MoNb2Hf (Cmmm); r2SCAN; density of electronic states g(E) within roughly 0.4 eV on either side of the Fermi level: 1.112 states/eV per atom
MgSi (Pnma); PBEsol; formation energy: -0.07 eV per atom
TiAg2CdS4 (I-4), constrained to the MgAg2TiS4 lattice; PBEsol; theoretical band gap: 0.94 eV
Ga2SrSe2Te2 (Cccm), constrained to the BaGa2Se2Te2 lattice; r2SCAN; average nearest-neighbor distance: 2.647 angstrom; mean distance d_avg of the 8 nearest atoms from the Sr site: 3.510 angstrom
yttrium indium oxide (Pnma), (010) in-plane biaxial strain of -1.6%; r2SCAN; maximum first-shell In–neighbour separation r_max: 2.246 angstrom; relative change in the (010) interplanar spacing: 2.345 %
MoNbAs2 (P3m1); r2SCAN; atomic volume: 16.9 Å³ per atom
MgB2SeS3 (Cm); HSE06; theoretical band gap: 2.81 eV
TiZrGe2O8 (Immm), pressurized to 5 GPa; DD-r2SCANH; theoretical direct gap E_g,dir: 3.930 eV
B2PAs (P-4m2), (100) in-plane biaxial strain of +0.75%; HSE06 (remark: without LO-TO splitting); maximum zone-center phonon frequency (no LO-TO splitting): 779 cm-1
Ga2PSb (C2/m); LDA; density of electronic states g(E) within roughly 0.2 eV on either side of the Fermi level: 0.429 states/eV per atom; Fermi-surface average of v_F: 9.056 10⁵ m/s
Li4Rb2KCsTe4 (I4mm), (001) in-plane biaxial strain of -0.75%; r2SCAN; a-axis lattice constant: 6.957 angstrom; length of lattice vector c: 16.16 angstrom; D_calc: 3.741 g/cc; average nearest-neighbor distance: 3.131 angstrom; distance from cesium to the closest atom in its first coordination shell: 3.746 angstrom; maximum first-shell Cs–neighbour separation r_max: 3.790 angstrom
NbTi3C2Si2 (Pmm2); PBEsol; atomic volume: 13.5 Å³ per atom
AlZrN2 (I4_1/amd); SG4; theoretical band gap: 0.00 eV
Na4K3RbS4 (I4mm); AM05; theoretical band gap: 2.47 eV
Ir4NbMg3 (P4/mmm); LDA; density of electronic states g(E) within roughly 0.2 eV on either side of the Fermi level: 0.226 states/eV per atom
GaInLi2Te4 (I-4); SCAN+rVV10; atomic volume: 31.0 Å³ per atom
ZnCuSr2 (Amm2); PBEsol; formation energy: -0.10 eV per atom
MoW2Ta (Pm); LDA (VWN); density of electronic states g(E) within roughly 0.2 eV on either side of the Fermi level: 0.394 states/eV per atom; Fermi-surface average of v_F: 7.575 10⁵ m/s
MgSc2SiO6 (I4/m); PBEsol (remark: doubtful); directional harmonic mean hole mass ⟨1/m_h*⟩⁻¹: 5.946 m_0
Na2PdO3 (C2/m); r2SCAN+D3(BJ)-ATM (remark: doubtful); directional harmonic mean hole mass ⟨1/m_h*⟩⁻¹: 2.059 m_0
Hg5ZnLa2Si2 (Amm2); HSE06; theoretical band gap: 0.00 eV
RhNiAl2 (Pmma); HSE06 (remark: doubtful: it includes the strain energy of another functional's geometry); formation energy: -1.01 eV per atom
IrPt5 (P4/mmm); HSE06; atomic volume: 15.0 Å³ per atom
ZnCaSi2 (R-3m); PBEsol (remark: without LO-TO splitting); maximum zone-center phonon frequency (no LO-TO splitting): 276 cm-1